r2SCAN+rVV10 shifted to the HSE06 gap run on Sb2Se3 in P21/m finished: refractive index at long wavelengths = 4.35, electronic permittivity = 19.0, refractive index at 589 nm = 4.61, birefringence at long wavelengths = 1.451, birefringence at 589 nm = 1.414, onset of direct absorption at 1 per μm = 0.85 eV [experiment: Sb2Se3 (Pnma): refractive index = 4.939 (at 800 nm, crystalline state, ellipsometry); Sb2Se3 (Sb2S3 type, Pnma): electronic permittivity = 14.5 (single crystal, in the basal plane, 90 K, infrared reflectivity)]
r²SCAN run on MnCoNiSi in F-43m finished: interband ε2 (3 eV) = 9.0, interband ε2 (5 eV) = 11
r2SCAN+U run on bonaccordite (Ni2FeO2(BO3)) finished: bulk modulus = 191 GPa
r²SCAN run on Ca2Pd7Si4 in Pmn21 finished: resistivity times mean free path along worst axis = 37.7 ×10⁻¹⁶ Ω m²
r²SCAN run on LaCoZn2Ga in P4/mmm finished: plasma frequency = 2.90 eV, rms Fermi velocity = 4.48 ×10⁵ m/s, resistivity times mean free path = 27.7 ×10⁻¹⁶ Ω m², lowest plasma frequency = 2.82 eV, highest plasma frequency = 3.05 eV, resistivity times mean free path along best axis = 25.7 ×10⁻¹⁶ Ω m²
r²SCAN run on Cu10Sn3 in P63/m finished: states at the Fermi level per eV per atom of its element (Cu 3d) = 0.069, states at the Fermi level per eV per atom of its element (Sn 5s) = 0.056, states at the Fermi level per eV per atom of its element (Sn 5p) = 0.35
r²SCAN run on Ag2AlBO4 in I-4 finished: hole mass (in the ab plane) = 4.4 m_e, hole mass (along c) = 12 m_e
r2SCAN+U run on CuCrO2 in C2/m finished: mean Bader basin volume (Cu) = 14.2 Å³, mean Bader basin volume (Cr) = 7.6 Å³, mean Bader basin volume (O) = 10.9 Å³
r²SCAN run on MnGaSi in I4/mmm finished: volume = 13.2 Å³/atom
r²SCAN run on ScNi3Cu2 in P6/mmm finished: absorption of a small sphere in water (400 to 700 nm) = 18 μm²/μm³, absorption of a small sphere in water (700 to 1350 nm) = 3.9 μm²/μm³
r²SCAN run on GdTmCu2O4 in P-3m1 finished: net moment without the 4f moments of Tm = 0.00 μB per formula unit
r²SCAN run on Lu3Ni2Ge3 in Cmcm finished: electrons per atom (filled shells, Ge 4s) = 1.3, band centre from the Fermi level (filled shells, Ge 4s) = -9.15 eV, electrons per atom (filled shells, Ge 4p) = 3.1, band centre from the Fermi level (filled shells, Ge 4p) = -3.18 eV
r2SCAN+U run on CoPd3O6 in Cmmm finished: electron density of states mass = 3.1 m_e, effective density of conduction states at 300 K = 1.4e+20 per cm³, distance to the next conduction band of its spin = 0.03 eV, hole mass = 1.4 m_e, hole density of states mass = 4.1 m_e, effective density of valence states at 300 K = 2.1e+20 per cm³
r²SCAN run on SrAg6Si2 in P4/mmm finished: nearest neighbours (Si–Si) = 2.37 Å, nearest neighbours (Ag–Si) = 2.59 Å, nearest neighbours (Ag–Ag) = 2.87 Å, nearest neighbours (Sr–Si) = 3.35 Å
r²SCAN run on TlCoNbS3 in P21/m finished: energy above hull = 34 meV/atom, cohesive energy = 4.53 eV/atom, density = 6.03 g/cm³, formation energy with spin-orbit coupling = -0.823 eV/atom
r2SCAN+rVV10 run on Li2AgLaI6 in R3 finished: formation energy = -1.27 eV/atom